Compound & Space group & Case & Functional & Result \\
\hline
Mg1 Sn2 Y3 & P4/mmm & - & DFT (PBEsol) & ΔE$_{f}$ -0.53 eV per atom \\
Ga2 In2 N7 Sc3 & I4mm & in the Y$_{2}$Sc$_{3}$Ga$_{2}$N$_{7}$ lattice & r2SCAN meta-GGA & mean NN distance 2.201 Å; mean distance between the In site and its first-shell neighbors 2.330 Å \\
Ga2 Se2 Te1 & P1 & +2.4% (001) biaxial strain & r2SCAN meta-GGA & electron effective mass 0.19 m_0 \\
Al10 Cu1 Ir1 & Pmmm & - & v2-sregTM & D(E) averaged from about 0.4 eV below to about 0.4 eV above E$_{F}$ 0.333 states/eV per atom \\